When SrZrSi2O7 (Cmcm) is calculated with r2SCAN+D3(BJ), the energy of formation is -3.3 eV per atom. When VPdAl2 (P4/mmm) is calculated with vdW-DF2, the energy of formation is -0.4 eV per atom. We ran r2SCAN+SOC on Pb2CdSeSTe (Cm) (remark: doubtful: it includes the strain energy of another functional's geometry) and found that its energy of formation is -0.5 eV per atom. When Rb2Ag2ThO4 (C2/m) is calculated with GGA-PBEsol, the energy of formation is -1.7 eV per atom. We ran AM05 on BaMnRhP2 (I-4m2) and found that its energy of formation is -1.0 eV per atom. When ScPt2Si2 (I4/mmm) is calculated with RPA@r2SCAN, the energy of formation is -0.8 eV per atom. When Na2MgSiS4 (I-42m) is calculated with r²SCAN, the energy of formation is -1.3 eV per atom. We ran HSE on HfTi3P2 (I4mm) (remark: doubtful: it includes the strain energy of another functional's geometry) and found that its energy of formation is -1.2 eV per atom. We ran r²SCAN on Ag2InGaTe4 (I-42m) and found that its energy of formation is -0.3 eV per atom. We ran RPA@r2SCAN on ZrPdAuSn (F-43m) and found that its energy of formation is -0.6 eV per atom. When ScHfZnCd (P4mm) is calculated with r2SCAN+rVV10, the energy of formation is -0.2 eV per atom. When NaBaHgBi (F-43m) is calculated with WC, the energy of formation is -0.6 eV per atom. We ran r²SCAN on Ga5B3P8 (R3m) and found that its energy of formation is -0.3 eV per atom. We ran r2SCAN+D3(BJ) on Ti2SnS2Se4 (P3m1) and found that its energy of formation is -1.1 eV per atom. When AgKH2 (R3m) is calculated with GGA-PBEsol, the energy of formation is 0.3 eV per atom. When Cu2In3 (P-3m1) is calculated with r²SCAN, the energy of formation is 0.0 eV per atom. We ran LAK on Hf4PtCu (P4/mmm) and found that its energy of formation is -0.5 eV per atom. We ran PET-OMAD-S (machine-learned potential) on ScZrBi (I4/mmm) and found that its energy of formation is -0.6 eV per atom. We ran HSE on In4As2NP (Cm) and found that its energy of formation is -0.1 eV per atom. We ran WC on NaSrTeI (R3m) and found that its energy of formation is -1.5 eV per atom. We ran GGA-PBEsol on CaAgIn2 (Cmcm) and found that its energy of formation is -0.4 eV per atom. When Ta2NbCN2 (Pm) is calculated with MS-PBEl, the energy of formation is -0.8 eV per atom. When Pb3HgS2Se2 (R3m) is calculated with GGA-PBEsol, the energy of formation is -0.4 eV per atom. We ran HSE on Hf4NiAl (I422) and found that its energy of formation is -0.2 eV per atom.